Formula	Symmetry	Method	Electronic DOS in a window of about ±0.2 eV centered on the Fermi energy [states/eV per atom]
Hf4AsN2S	P-6m2, No. 187	DFT (r2SCAN)	0.358